Simulation summary

At the Stillinger-Weber (force field) level, Cd4Se3S [P-43m] ((001) in-plane biaxial strain of +1%) shows a strain energy per atom of 1.638 meV atom⁻¹ and a mean in-plane normal stress in the tension-positive convention of 0.956 GPa.
At the DFT-LDA level, Ba2AgAuBi2 [P-6m2] (-3% uniaxial strain along [0001]) shows a strain energy per atom of 4.006 meV atom⁻¹ and a σ_uniaxial (tensile > 0) of -1.271 GPa.
At the r2SCAN meta-GGA level, kesterite Cu2ZnGeTe4 (+1.6% equibiaxial strain in (001), other strain components zero) shows a strain energy per atom of 4.921 meV atom⁻¹ and a mean in-plane normal stress in the tension-positive convention of 1.751 GPa.
According to DFT (PBEsol), Cu2S [Pn-3m] (+3% equibiaxial strain in (001), other strain components zero) has a strain energy per atom of 14.85 meV atom⁻¹ and a mean in-plane normal stress in the tension-positive convention of 3.952 GPa.
According to DFT-LDA, Cd5ZnTe6 [P3m1] (+2.25% biaxial strain in the (11-20) plane, other dimensions held) (remark: doubtful) has a strain energy per atom of 9.721 meV atom⁻¹.
At the SevenNet-0 (machine-learned potential) level, PtPdSi2 [Pmc21] ((010) in-plane biaxial strain of +1.2%) shows a strain energy per atom of 1.476 meV atom⁻¹ and a mean in-plane normal stress in the tension-positive convention of 1.272 GPa.
According to CHGNet 0.3.0+D3(BJ) (machine-learned potential), HfSnSi2O8 [Pm] (+3% biaxial strain in the (001) plane, other dimensions held) has a strain energy per atom of 27.12 meV atom⁻¹ and a mean in-plane normal stress in the tension-positive convention of 13.65 GPa.
According to SevenNet-l3i5 (machine-learned potential), GeSb2Te4 [R-3m] (uniaxially strained by +1% along [1-100]) has a strain energy per atom of 0.036 meV atom⁻¹ and a σ_uniaxial (tensile > 0) of 0.084 GPa.